| formula | space group | system | functional | remark | result |
|---|---|---|---|---|---|
| Y2SiSe | R-3m | in the unit cell of Sc2SiSe | r²SCAN | - | calculated band gap 0.00 eV |
| Li4SrN2 | I4_1/amd | - | r2SCAN0 | - | calculated band gap 2.85 eV |
| WPtRh | P4/nmm | - | GGA-PBEsol | - | lowest optical phonon at the zone centre (negative if imaginary) 48.54 cm⁻¹ |
| B2 TiCu | Pm-3m | in the unit cell of TiRu | r²SCAN | without LO-TO splitting | top optical phonon 209 cm-1 |